Calculated properties

With HSE06@PBE, we obtain for ordered MgSn0.5Si0.5O3 (R3, rhombohedral) (uniaxial strain ε = +1.5% along [0001]) a calculated band gap of 5.32 eV.
With RPBE, we obtain for Ga4HfO8 (C2/m) (on the lattice of Ga4GeO8) a calculated band gap of 3.51 eV.